Relaxed structures from a DFT study of O on As's site at the Ga core of the Frank partial of vacancy type in GaAs (F-43m)

They can include metastable forms and reference structures, such as a clean host or a free molecule. Learned potentials proposed many of the starting structures, and made any amorphous part.

The defect in the dipole's cell (As307Ga308O, net moment 1 μB), relaxed in r2SCAN:
616
Lattice="21.3215 -21.2769 -1.8854 20.0624 21.2769 1.9412 0 0 16.0337" pbc="T T T"
Ga 29.491 -1.693 -0.109
Ga 26.291 -11.03 0.03
As 26.29 -8.574 0.033
Ga 28.532 -7.588 0.01
As 33.047 -7.385 0.006
Ga 7.868 -6.667 0.042
Ga 35.277 -6.248 0.049
As 28.509 -5.186 0.023
Ga 23.987 -4.55 0.049
As 7.915 -4.193 0.031
Ga 30.559 -3.852 0.041
As 35.293 -3.73 0.045
Ga 10.276 -3.636 -0.032
Ga 3.364 -2.97 0.031
Ga 26.277 -1.253 0.038
As 3.514 -0.482 0.045
As 37.746 -0.361 0.049
As 19.12 -18.35 0.092
Ga 21.505 -17.584 0.095
As 21.592 -15.121 0.073
Ga 23.948 -14.336 0.061
Ga 16.946 -14.121 0.075
As 23.974 -11.874 0.051
As 16.998 -11.655 0.07
Ga 19.344 -10.962 0.065
Ga 12.428 -10.433 0.075
As 19.371 -8.512 0.064
As 12.441 -7.975 0.088
Ga 21.693 -7.765 0.055
Ga 14.807 -7.408 0.06
As 21.689 -5.323 0.059
As 14.835 -4.974 0.063
Ga 17.179 -4.337 0.07
Ga 37.654 -2.857 0.055
As 24.026 -2.12 0.072
As 17.227 -1.917 0.092
Ga 19.542 -1.182 0.071
Ga 12.692 -0.601 0.096
Ga 14.938 2.123 0.219
As 12.583 1.734 0.869
Ga 9.471 7.601 1.779
As 7.366 6.197 1.936
As 14.087 7.676 1.923
As 9.529 10.067 1.865
Ga 11.673 11.389 1.9
Ga 27.466 -14.283 2.035
As 27.478 -11.78 2.041
Ga 29.687 -10.605 2.014
As 29.756 -8.142 2.032
Ga 25.148 -7.763 2.041
Ga 31.883 -6.76 2.04
As 25.146 -5.313 2.045
Ga 27.404 -4.366 2.027
As 31.883 -4.236 2.045
As 4.514 -3.857 2.031
Ga 6.9 -3.182 2.034
Ga 34.076 -2.932 2.045
As 27.715 -1.935 2.033
As 7.183 -0.664 2.024
As 34.098 -0.321 2.032
Ga 4.828 0.311 2.021
Ga 31.88 0.919 1.956
Ga 25.3 1.934 2.044
As 4.978 2.816 2.01
As 32.158 3.415 2.008
Ga 7.38 3.612 2.016
Ga 34.54 4.002 2.018
As 25.303 4.34 2.023
As 18.53 4.52 2.046
Ga 27.664 4.848 1.994
Ga 20.822 5.294 2.025
As 34.652 6.489 2.01
As 27.738 7.293 1.989
As 20.846 7.732 1.992
Ga 30.112 7.814 1.999
Ga 23.164 8.463 1.993
Ga 16.339 8.589 1.963
As 30.126 10.278 1.995
As 23.192 10.905 1.979
As 16.31 11.029 1.95
Ga 25.539 11.561 1.976
Ga 18.618 11.86 1.964
As 25.569 14.016 1.972
As 18.645 14.315 1.956
Ga 20.986 15.092 1.965
As 21.056 17.553 1.959
As 22.693 -18.414 2.101
Ga 17.946 -17.501 2.093
As 25.127 -15.148 2.067
As 18.068 -15.023 2.08
Ga 20.429 -14.285 2.077
As 20.481 -11.822 2.069
As 13.545 -11.364 2.07
Ga 22.817 -11.048 2.057
Ga 15.896 -10.736 2.073
As 22.839 -8.591 2.056
As 15.915 -8.285 2.075
As 8.96 -7.599 2.053
Ga 18.261 -7.635 2.069
Ga 11.307 -6.987 2.063
As 18.279 -5.198 2.075
As 11.319 -4.501 2.07
Ga 20.593 -4.464 2.065
Ga 13.725 -4.125 2.069
As 20.646 -2.027 2.076
As 13.689 -1.727 2.077
Ga 22.944 -1.254 2.07
Ga 16.063 -1.077 2.082
Ga 38.971 0.447 2.056
As 22.98 1.171 2.057
As 16.233 1.317 2.099
Ga 18.5 2.09 2.072
Ga 13.984 5.28 2.128
As 11.56 4.765 2.54
As 12.727 1.5 3.387
As 10.843 6.91 3.659
Ga 12.889 8.311 3.901
As 12.88 10.75 3.913
As 15.151 14.256 3.941
As 17.515 17.593 3.949
Ga 26.278 -11.036 4.046
As 26.279 -8.577 4.049
As 12.444 -7.962 4.045
Ga 28.508 -7.572 4.03
As 33.073 -7.439 4.044
As 28.483 -5.177 4.04
Ga 30.541 -3.871 4.044
Ga 3.365 -2.975 4.026
Ga 29.477 -1.698 4.034
As 3.518 -0.488 3.998
Ga 1.183 0.388 3.994
Ga 35.366 0.508 4.04
Ga 15.019 2.12 4.032
As 8.552 2.612 4.046
As 35.625 3.034 4.03
Ga 3.759 3.65 3.996
As 28.741 4.052 4.042
As 21.91 4.445 4.037
Ga 31.127 4.422 4.032
Ga 24.221 5.177 4.039
Ga 17.426 5.347 4.048
As 31.216 6.888 4.013
Ga 33.576 7.451 4.018
As 24.275 7.606 3.998
As 17.437 7.78 3.988
Ga 26.624 8.228 3.974
Ga 19.737 8.578 3.998
As 26.651 10.668 3.979
As 19.753 11.025 3.975
Ga 29.023 11.213 3.997
Ga 15.133 11.782 3.951
Ga 22.082 11.781 3.981
As 22.127 14.238 3.971
Ga 24.483 14.941 3.98
Ga 17.473 15.125 3.956
Ga 19.884 18.391 3.958
As 19.987 20.869 3.95
As 19.123 -18.352 4.098
Ga 21.507 -17.588 4.105
As 21.59 -15.125 4.084
Ga 23.944 -14.343 4.075
Ga 16.947 -14.123 4.082
As 23.965 -11.879 4.064
As 17.001 -11.657 4.075
Ga 19.346 -10.961 4.073
Ga 12.437 -10.419 4.059
As 19.375 -8.511 4.072
Ga 21.698 -7.763 4.062
Ga 14.807 -7.388 4.085
Ga 7.862 -6.661 4.057
Ga 35.284 -6.256 4.058
As 21.7 -5.319 4.065
As 14.826 -4.949 4.096
Ga 24.002 -4.549 4.052
Ga 17.175 -4.333 4.08
As 7.901 -4.185 4.063
As 35.292 -3.734 4.051
Ga 37.651 -2.855 4.063
As 24.076 -2.118 4.058
As 17.212 -1.912 4.071
Ga 26.35 -1.252 4.053
Ga 19.519 -1.17 4.061
Ga 12.698 -0.789 4.137
As 37.722 -0.359 4.055
Ga 8.252 0.105 4.149
As 30.577 0.45 4.052
As 26.405 1.133 4.061
As 19.545 1.26 4.097
Ga 21.849 2.012 4.055
As 15.159 4.516 4.09
Ga 10.267 -3.659 4.177
Ga 11.019 3.103 4.252
As 10.348 -1.238 4.817
Ga 28.642 1.759 4.837
Ga 9.558 7.344 5.789
As 9.598 9.895 5.834
As 7.353 6.152 5.902
As 13.983 7.555 5.941
Ga 11.681 11.335 5.926
Ga 27.501 -14.303 6.049
As 27.494 -11.795 6.039
Ga 29.717 -10.647 5.961
As 29.771 -8.168 6.008
Ga 31.884 -6.757 6.042
As 31.884 -4.233 6.045
As 4.477 -3.87 6.04
As 27.728 -1.933 6.049
Ga 22.927 -1.264 6.045
Ga 4.677 0.331 6.029
Ga 25.22 1.902 6.043
As 4.96 2.816 6
As 32.161 3.372 6.038
Ga 7.379 3.601 6.02
Ga 34.533 3.997 6.036
As 25.338 4.329 6.026
Ga 27.677 5.015 6.018
Ga 20.806 5.283 6.045
As 34.653 6.486 6.025
As 27.72 7.415 6.006
As 20.858 7.724 5.999
Ga 30.117 7.836 6.015
Ga 16.249 8.523 5.981
Ga 23.173 8.464 6.001
As 30.136 10.296 6.006
As 23.193 10.904 5.988
As 16.281 10.984 5.962
Ga 25.543 11.547 5.994
Ga 18.595 11.838 5.974
As 25.569 14.006 5.988
As 18.633 14.3 5.963
Ga 20.977 15.084 5.971
As 21.054 17.547 5.961
As 22.706 -18.411 6.112
Ga 17.955 -17.497 6.099
As 25.146 -15.148 6.076
As 18.07 -15.019 6.089
Ga 20.429 -14.282 6.086
As 20.481 -11.819 6.078
As 13.536 -11.342 6.077
Ga 22.815 -11.044 6.069
Ga 15.896 -10.748 6.079
As 22.838 -8.587 6.067
As 15.918 -8.302 6.078
Ga 25.146 -7.757 6.055
As 8.972 -7.602 6.059
Ga 18.261 -7.639 6.077
Ga 11.356 -7.114 6.077
As 25.145 -5.308 6.058
As 18.277 -5.204 6.079
As 11.405 -4.684 6.085
Ga 20.59 -4.468 6.067
Ga 27.402 -4.36 6.05
Ga 13.737 -4.022 6.103
Ga 6.84 -3.182 6.064
Ga 34.087 -2.946 6.058
As 20.622 -2.033 6.064
As 13.842 -1.576 6.147
Ga 16.186 -1.033 6.096
As 6.931 -0.648 6.084
As 34.144 -0.344 6.062
Ga 38.987 0.444 6.052
Ga 31.929 0.834 6.134
As 22.934 1.162 6.053
As 16.035 1.371 6.137
Ga 18.368 2.106 6.081
As 18.501 4.532 6.073
Ga 13.887 5.102 6.074
As 12.101 3.455 6.385
As 10.377 -1.203 7.345
Ga 28.643 1.761 7.332
As 10.701 6.887 7.85
Ga 12.821 8.233 7.943
As 12.863 10.702 7.948
Ga 26.293 -11.027 8.046
Ga 28.535 -7.58 8.026
As 28.513 -5.176 8.045
As 7.915 -4.192 8.049
Ga 30.56 -3.833 8.046
Ga 10.276 -3.635 7.986
Ga 3.364 -2.97 8.046
As 24.038 -2.114 8.036
Ga 26.294 -1.248 8.044
Ga 8.336 0.201 7.965
Ga 1.185 0.391 8.031
Ga 35.415 0.507 8.045
As 26.385 1.136 8.032
As 8.589 2.823 8.048
As 35.64 3.034 8.036
Ga 3.78 3.651 8.004
As 28.739 4.08 8.009
As 21.919 4.436 8.042
Ga 31.131 4.421 8.028
Ga 24.228 5.172 8.019
As 31.218 6.89 8.024
Ga 33.574 7.467 8.023
As 24.271 7.601 8.012
As 17.444 7.779 7.982
Ga 26.621 8.216 8.038
Ga 19.742 8.575 7.992
As 26.646 10.658 8.013
As 19.752 11.022 7.98
Ga 29.013 11.216 8.007
Ga 15.113 11.765 7.959
Ga 22.079 11.776 7.989
As 15.145 14.247 7.954
As 22.117 14.231 7.979
Ga 24.468 14.934 7.985
Ga 17.47 15.122 7.964
As 17.518 17.593 7.954
Ga 19.892 18.393 7.963
As 20.018 20.871 7.953
As 19.13 -18.348 8.103
Ga 21.512 -17.582 8.108
As 21.596 -15.119 8.089
Ga 23.951 -14.334 8.077
Ga 16.955 -14.113 8.094
As 23.976 -11.871 8.068
As 17.003 -11.65 8.088
Ga 19.348 -10.957 8.083
Ga 12.427 -10.432 8.093
As 26.294 -8.57 8.053
As 19.374 -8.509 8.081
As 12.441 -7.974 8.106
Ga 21.696 -7.761 8.072
Ga 14.807 -7.407 8.077
As 33.047 -7.386 8.079
Ga 7.867 -6.665 8.059
Ga 35.278 -6.252 8.07
As 21.693 -5.318 8.072
As 14.836 -4.973 8.08
Ga 23.991 -4.544 8.058
Ga 17.18 -4.337 8.086
As 35.296 -3.735 8.067
Ga 37.656 -2.859 8.07
As 17.229 -1.916 8.111
Ga 19.544 -1.181 8.092
Ga 12.692 -0.601 8.116
As 3.515 -0.483 8.057
As 37.754 -0.364 8.059
As 19.543 1.25 8.053
Ga 21.84 2.002 8.052
As 15.098 4.532 8.119
Ga 17.38 5.349 8.082
Ga 29.503 -1.672 8.2
As 30.578 0.492 8.243
Ga 14.936 2.125 8.236
Ga 10.725 4.374 8.166
As 12.583 1.734 8.889
Ga 9.47 7.6 9.811
As 14.088 7.675 9.944
As 9.528 10.066 9.906
Ga 11.672 11.389 9.944
Ga 29.682 -10.566 10.044
Ga 27.383 -4.345 10.036
As 4.513 -3.854 10.049
As 27.633 -1.922 9.974
As 7.181 -0.664 10.041
Ga 4.826 0.312 10.038
Ga 25.251 1.932 10.03
As 4.976 2.817 10.028
Ga 7.379 3.612 10.036
Ga 34.571 4.013 10.046
As 25.307 4.337 10.038
Ga 20.82 5.29 10.043
As 7.365 6.196 9.959
As 34.663 6.498 10.028
As 27.733 7.282 10.03
As 20.845 7.73 10.01
Ga 30.099 7.828 10.018
Ga 23.162 8.459 10.014
Ga 16.339 8.588 9.981
As 30.122 10.287 10.012
As 23.191 10.903 9.998
As 16.309 11.029 9.968
Ga 25.535 11.569 10.003
Ga 18.618 11.859 9.981
As 25.568 14.021 9.993
As 18.645 14.314 9.971
Ga 20.986 15.092 9.981
As 21.056 17.553 9.974
As 22.696 -18.409 10.119
Ga 17.971 -17.495 10.109
As 25.129 -15.141 10.085
As 18.079 -15.018 10.097
Ga 20.438 -14.279 10.095
Ga 27.467 -14.27 10.055
As 20.486 -11.817 10.086
As 27.481 -11.761 10.061
As 13.539 -11.372 10.086
Ga 22.821 -11.042 10.075
Ga 15.891 -10.74 10.09
As 22.842 -8.587 10.073
As 15.913 -8.287 10.092
As 29.757 -8.091 10.06
Ga 25.15 -7.755 10.061
As 8.958 -7.596 10.071
Ga 18.26 -7.637 10.086
Ga 11.306 -6.988 10.081
Ga 31.86 -6.663 10.086
As 25.138 -5.31 10.059
As 18.279 -5.199 10.091
As 11.319 -4.502 10.088
Ga 20.593 -4.465 10.08
Ga 13.725 -4.126 10.086
As 31.823 -4.125 10.121
Ga 6.899 -3.182 10.051
Ga 34.062 -2.946 10.061
As 20.671 -2.03 10.086
As 13.693 -1.729 10.095
Ga 22.982 -1.268 10.077
Ga 16.067 -1.078 10.101
As 34.202 -0.335 10.059
Ga 38.996 0.449 10.058
As 22.949 1.16 10.057
As 16.239 1.316 10.11
Ga 18.508 2.087 10.082
As 32.191 3.44 10.068
As 18.529 4.518 10.062
Ga 27.679 4.829 10.069
Ga 13.985 5.279 10.147
Ga 32.078 0.959 10.293
As 11.562 4.761 10.56
As 12.732 1.498 11.405
As 10.847 6.905 11.683
Ga 12.892 8.307 11.926
As 12.887 10.745 11.945
Ga 28.548 -7.396 12.046
Ga 3.364 -2.972 12.045
As 3.519 -0.486 12.017
Ga 1.186 0.393 12.012
O 31.52 0.415 12.045
Ga 15.027 2.117 12.047
As 35.663 3.03 12.044
Ga 3.761 3.655 12.014
As 28.769 3.821 12.025
Ga 31.103 4.44 12.038
As 31.194 6.895 12.027
Ga 33.566 7.439 12.033
As 24.274 7.594 12.016
As 17.438 7.778 12.005
Ga 26.622 8.223 12.001
Ga 19.737 8.576 12.015
As 26.647 10.663 12.002
As 19.752 11.025 11.992
Ga 29.016 11.216 12.015
Ga 15.136 11.782 11.971
Ga 22.081 11.781 11.999
As 22.126 14.238 11.989
As 15.154 14.255 11.961
Ga 24.481 14.946 11.999
Ga 17.475 15.123 11.972
As 17.518 17.59 11.963
Ga 19.886 18.39 11.973
As 20.004 20.867 11.961
As 19.133 -18.346 12.121
Ga 21.516 -17.58 12.125
As 21.6 -15.115 12.103
Ga 23.955 -14.324 12.092
Ga 16.954 -14.118 12.097
As 23.983 -11.853 12.081
As 17.002 -11.654 12.091
Ga 19.347 -10.959 12.09
Ga 26.298 -10.982 12.063
Ga 12.429 -10.426 12.075
As 19.374 -8.511 12.088
As 26.326 -8.506 12.066
As 12.441 -7.968 12.061
Ga 21.697 -7.765 12.078
Ga 14.804 -7.391 12.102
As 33.063 -7.408 12.06
Ga 7.86 -6.661 12.075
Ga 35.284 -6.248 12.076
As 21.696 -5.322 12.081
As 14.826 -4.951 12.112
As 28.574 -4.949 12.058
Ga 23.995 -4.552 12.068
Ga 17.175 -4.335 12.096
As 7.9 -4.184 12.08
As 35.293 -3.732 12.068
Ga 30.478 -3.263 12.06
Ga 37.656 -2.865 12.08
As 24.115 -2.128 12.076
As 17.227 -1.914 12.087
Ga 19.54 -1.177 12.077
Ga 26.399 -1.242 12.06
Ga 29.852 -0.688 12.091
As 37.793 -0.37 12.07
Ga 35.47 0.493 12.051
As 26.24 1.13 12.085
As 19.542 1.254 12.113
Ga 21.844 2.002 12.074
As 8.553 2.611 12.064
As 21.906 4.436 12.055
As 15.161 4.512 12.106
Ga 24.218 5.161 12.056
Ga 17.427 5.345 12.065
Ga 10.266 -3.66 12.193
Ga 12.699 -0.791 12.153
Ga 8.25 0.105 12.166
Ga 11.022 3.098 12.27
Ga 28.548 1.421 12.729
As 10.348 -1.239 12.833
Ga 32.111 0.908 13.813
Ga 9.556 7.356 13.805
As 7.354 6.159 13.919
As 9.597 9.914 13.85
Ga 11.677 11.362 13.943
Ga 29.71 -10.612 13.965
As 29.767 -8.12 14.012
Ga 31.858 -6.667 14.03
As 31.824 -4.123 14.002
As 34.235 -0.349 14.048
Ga 4.676 0.334 14.048
As 4.96 2.819 14.017
As 32.19 3.408 14
Ga 7.38 3.604 14.037
Ga 34.564 4.007 14.037
As 25.335 4.31 14.043
Ga 27.702 4.906 13.97
As 34.661 6.491 14.039
As 27.722 7.333 13.997
As 13.99 7.546 13.957
As 20.857 7.721 14.016
Ga 30.1 7.835 14.028
Ga 16.252 8.521 13.998
Ga 23.172 8.459 14.016
As 30.126 10.292 14.022
As 23.193 10.901 14.004
As 16.286 10.983 13.98
Ga 25.541 11.549 14.01
Ga 18.598 11.838 13.991
As 25.567 14.007 14.006
As 18.635 14.3 13.98
Ga 20.977 15.085 13.988
As 21.054 17.548 13.979
As 22.707 -18.409 14.134
Ga 17.953 -17.497 14.119
As 25.147 -15.142 14.093
As 18.069 -15.019 14.105
Ga 20.428 -14.281 14.103
Ga 27.5 -14.292 14.063
As 20.48 -11.819 14.094
As 27.495 -11.778 14.052
As 13.532 -11.348 14.092
Ga 22.814 -11.043 14.084
Ga 15.892 -10.751 14.096
As 22.837 -8.588 14.083
As 15.915 -8.305 14.094
Ga 25.144 -7.757 14.068
As 8.971 -7.606 14.077
Ga 18.258 -7.642 14.093
Ga 11.354 -7.117 14.093
As 25.13 -5.314 14.078
As 18.275 -5.206 14.097
As 11.405 -4.686 14.101
Ga 20.588 -4.473 14.086
Ga 27.374 -4.355 14.078
Ga 13.737 -4.024 14.119
As 4.476 -3.869 14.058
Ga 6.84 -3.182 14.081
Ga 34.069 -2.951 14.073
As 20.64 -2.04 14.086
Ga 22.956 -1.281 14.069
Ga 16.19 -1.036 14.107
As 6.929 -0.648 14.102
Ga 39.005 0.449 14.083
As 22.894 1.145 14.092
Ga 25.164 1.891 14.11
Ga 18.373 2.103 14.101
As 18.5 4.529 14.09
Ga 13.891 5.093 14.092
Ga 20.805 5.279 14.062
As 27.617 -1.938 14.154
As 13.844 -1.577 14.161
As 16.039 1.369 14.154
As 12.104 3.449 14.403
Ga 28.63 1.714 15.209
As 10.377 -1.204 15.36
As 30.64 0.438 15.85
As 10.705 6.884 15.858
As 12.869 10.698 15.949
Ga 8.337 0.201 15.981
Ga 3.78 3.656 16.023
As 28.748 4.016 15.99
Ga 31.129 4.41 16.021
Ga 24.229 5.169 16.031
As 31.212 6.88 16.023
Ga 33.569 7.46 16.038
As 24.272 7.597 16.026
As 17.446 7.778 16
Ga 12.825 8.231 15.953
Ga 26.628 8.193 16.021
Ga 19.743 8.575 16.009
As 26.648 10.641 16.015
As 19.752 11.022 15.997
Ga 29.012 11.211 16.024
Ga 15.116 11.767 15.974
Ga 22.079 11.776 16.004
As 15.148 14.249 15.969
As 22.117 14.232 15.996
Ga 24.468 14.935 16.002
Ga 17.472 15.121 15.982
As 17.52 17.591 15.974
Ga 19.893 18.393 15.983
As 20.029 20.871 15.977
Ga 1.183 0.393 16.057
Ga 35.403 0.509 16.081
As 26.398 1.129 16.068
As 19.538 1.249 16.083
Ga 21.834 2.001 16.094
As 8.59 2.822 16.063
As 35.637 3.035 16.054
As 21.919 4.434 16.059
As 15.101 4.529 16.137
Ga 17.381 5.348 16.099
Ga 10.726 4.372 16.178
